First-principles data

Task: estimate the HISS + one-dimensional multiphonon theory with HSE06 coupling result for H in an interstitial position in m-HfO2 (net spin 1 μB at charge 0 and 0 μB at charge -1) (remark: one charge is never the lowest (negative U); one vibration describes it poorly; the host also self-traps holes; other routes probably dominate; near or past the s-wave limit, so it only shows fast capture; depends on where the coupling is taken; such values missed their lab check badly, and real capture can be far faster).
Answer: direct multiphonon hole capture cross-section at 300 K, charge state -1 5.8e-18 cm²

Task: estimate the r2SCAN ΔSCF result for an O atom (neighbours Ga at 1.86 Å (which has 5 O), Zn at 1.91 Å (4 O), In at 2.06 Å (5 O); 2.53 Å from the defect) at an O vacancy (charge +2; the missing O was bonded to 1 In and 2 Ga; nearest metals In at 1.8 Å, Ga at 1.9 Å, Ga at 2.2 Å, Ga at 3.5 Å and Zn at 3.7 Å) in amorphous In-Ga-Zn oxide (In:Ga:Zn = 1:2:1) (remark: not checked against measurements; a learned potential made the glass; includes a lasting rearrangement of the glass; without the cell's charged background, about 0.2 eV higher per unit of positive charge).
Answer: O 1s binding energy relative to the average for oxygen in the defect-free film -0.48 eV

Task: estimate the r2SCAN+rVV10//rev-vdW-DF2 result for VF4 (P2_1/c, no. 14) (remark: has imaginary modes; open d shells are described poorly without a U; only collinear orders in a small cell were searched).
Answer: net magnetisation per formula unit 0.00 Bohr magnetons and maximum local magnetic moment 0.94 Bohr magnetons

Q: What does r2SCAN+rVV10 give for a top Al atom (originally bonded to 3 O and 3 F) carrying 3 H (the surface has 3 F fewer) on fluorinated α-Al2O3(0001), θ(F) = 15.3 nm⁻² (1.37 nm² cell)?
A: The Bader charge on Al is 2.49 e, the net Bader charge of all ligands is -2.36 e, the outward displacement of the Al atom is 0.02 Å, the shortest Al–surface bond length is 1.95 Å and the residual coordination number of the Al atom to the surface is 3.

Task: estimate the rev-vdW-DF2 result for c-C(CH3)CH2CH2CH2CH2CH/Mo(110) (remark: this method missed its lab check).
Answer: Ead (negative = bound) -1.53 eV and ΔEf [CH4(g)/H2(g) reference] 4.16 eV

Task: estimate the DFT (r2SCAN) result for an O atom (bonded to 2 In and 2 Zn; 3.39 Å from the defect) at interstitial H (charge -1; as H on metal; nearest metals Zn at 1.8 Å, Zn at 1.9 Å, In at 2.1 Å, Zn at 2.9 Å and Zn at 3.0 Å) in amorphous In-Zn oxide (In:Zn = 1:3) (remark: not checked against measurements; a learned potential made the glass; usually not the lowest form at this charge; without the cell's charged background, about 0.2 eV higher per unit of positive charge; with the core hole its sign may differ).
Answer: initial-state oxygen 1s core-electron binding energy minus its mean value in the film without defects -0.21 eV and initial-state O 1s core-level binding energy shift relative to the same atom in the defect-free structure -0.01 eV

Q: What does r2SCAN+rVV10 give for the reaction O-H* + Ru(EtCp)2 → O-Ru(EtCp)* + EtCpH (Ru(EtCp)2 = bis(ethylcyclopentadienyl)ruthenium) at a full inhibitor layer of 1,3-dimethylimidazol-2-ylidene (bound by IMe + H* → C5H9N2*; 0.7 per nm²) on amorphous SiO2 with 4.1 OH per nm² (1.45 nm² cell) (remark: not checked against measurements; one patch of a glass that a learned potential made; the slab has a lower form)?
A: The TS energy relative to separated reactants is 1.05 eV, the ETS − EIS, with the adsorbed state as initial state (IS) is 2.06 eV, the E(adsorbed products) − E(separated reactants) is 0.09 eV and the reaction energy to the fully separated products, referenced to the separated reactants is 1.98 eV.

Task: estimate the r2SCAN molecular dynamics result for the recoil ejection of H from the surface of Si3N4 (amorphous, with F and NH, rearranged) (kick along the outward normal to the H atom, which has 1 H-N bond to the surface and is outermost, 1.16 nm² cell at 0 K, one trajectory after a recoil of 5.804 eV) (remark: a learned potential made the glass).
Answer: outward normal displacement of H at t = 1.71 fs 0.53 Å, outward normal displacement of H at t = 4 fs 1.03 Å, outward normal displacement of H at t = 9.06 fs 1.55 Å, outward normal displacement of H at t = 15.49 fs 2.01 Å and outward normal displacement of H at t = 22.61 fs 2.54 Å

Q: What does hybrid DFT (HSE06) give for an O vacancy holding one H (charge 0; as H on metal; the missing O was bonded to 2 Ga and 1 Zn; nearest metals Ga at 1.7 Å, Ga at 2.0 Å, Zn at 2.2 Å, Ga at 3.3 Å and Ga at 3.3 Å) in amorphous In-Ga-Zn-O (In:Ga:Zn = 1:4:1) (remark: not checked against measurements; a learned potential made the glass; it may ionize in a larger cell)?
A: The E(q) − [E(q+1) + E(q−1)]/2 (positive means charge state q is never stable) is 0.86 eV.

Q: What does PBE0-D3(BJ)/SMD//B3LYP-D4 give for the aqueous cleavage of the Si-O bond of Si(C2H5)(OH)2-OSiH3 (a cluster model of a low-k film or a silane's monolayer) by HF (3 further explicit waters, etchant at 1 mol/L, associative path) (remark: this method missed its lab check; in ωB97M-V/SMD it lies below a neighboring minimum, so is no barrier from that side)?
A: The ΔG‡(TS1) vs. separated reactants (Si–F formation + H transfer, 25 °C) is 66.8 kJ mol⁻¹, the relative Gibbs energy of TS2 (hydrogen transfer, 25 °C, separated reactants as zero) is 52.3 kJ mol⁻¹ and the Gibbs free energy change from the isolated reactants to transition state 3 (silicon–oxygen bond scission) at 25 °C is 52.6 kJ mol⁻¹.

Task: estimate the rev-vdW-DF2 result for a single Ni adatom on θ-TaN(0001), with a full layer of NH in the places of the next N (remark: an idealized termination).
Answer: shortest distance to an N atom at the transition state of the lowest-barrier hop 1.97 Å, height h at the TS of the most favorable hop, above the top atom of the clean surface 0.19 Å, net atomic charge from Bader analysis at the saddle of the easiest hop 0.46 e and adatom local spin magnetic moment, magnitude, by Hirshfeld analysis at the saddle of the minimum-barrier hop 0.83 Bohr magnetons

Q: What does scalar-relativistic LDA give for the Tc–Rh pair (neutral atoms, isolated) (lowest electronic state found, spin-unrestricted) (remark: unlike r2SCAN's)?
A: The number of excess majority-spin electrons at a distance of 0.35 Å is 2, the number of excess majority-spin electrons at a distance of 0.45 Å is 0.00, the number of excess majority-spin electrons at a distance of 0.6 Å is 4, the number of excess majority-spin electrons at a distance of 1.3 Å is 0.00 and the number of excess majority-spin electrons at a distance of 1.8 Å is 0.00.

Task: estimate the ωB97M-V without VV10//ωB97X-D3(BJ) result for gaseous Y(SiH3)Cl2 (name: dichloro(silyl)yttrium).
Answer: molecular dipole moment 1.09 D

Q: What does rev-vdW-DF2//r2SCAN+rVV10 give for the reaction Ru(EtCp)(NC4H4) → Ru(EtCp)* + NC4H4* (Ru(EtCp)(NC4H4) = (ethylcyclopentadienyl)(pyrrolyl)ruthenium) at a full inhibitor layer of bis(dimethylamino)dimethylsilane (bound by SiMe2(NMe2)2 → SiC6H17N2* + ½ H2; 1.9 per nm²), less one molecule per cell, on bare Ru(0001) (1.57 nm² cell) (remark: not checked against measurements)?
A: The E(adsorbed products) − E(separated reactants) is -2.24 eV.

Q: What does DFT (r2SCAN) give for a Zn atom (bonded to 5 O; to 4 O without the defect; 3.60 Å from the defect) at an O vacancy (charge +2; the missing O was bonded to 1 In, 1 Ga and 2 Zn; nearest metals Zn at 2.1 Å, Zn at 2.2 Å, Ga at 2.2 Å, In at 2.3 Å and Ga at 2.9 Å) in amorphous InGaZnO4 (cooled at 3 K/ps) (remark: not checked against measurements; a learned potential made the glass; without the cell's charged background, about 0.2 eV higher per unit of positive charge; with the core hole its sign may differ)?
A: The initial-state zinc 1s core-electron binding energy minus its mean value in the film without defects is 0.11 eV and the initial-state Zn 1s core-level binding energy shift relative to the same atom in the defect-free structure is -0.07 eV.

Task: estimate the LAK ΔSCF on r2SCAN geometries result for an In atom (with a share of the trapped electrons; neighbours O at 2.15, 2.19, 2.30 and 2.46 Å; nearest metal Zn at 2.64 Å; 4.89 Å from the defect) at interstitial H (charge -1; as a hydroxyl; nearest metals Zn at 2.1 Å, In at 2.4 Å, Zn at 2.5 Å, Zn at 2.6 Å and Zn at 2.9 Å) in amorphous In-Ga-Zn-O (In:Ga:Zn = 5:1:6) (remark: not checked against measurements; a learned potential made the glass; the structure isn't a minimum in HSE06; it may ionize in a larger cell; metals trap two of the electrons, and in HSE06 such forms are almost never as stable as charge +1; includes a lasting rearrangement of the glass; without the cell's charged background, about 0.2 eV higher per unit of positive charge).
Answer: In 3d binding energy relative to the average for indium in the defect-free film -0.64 eV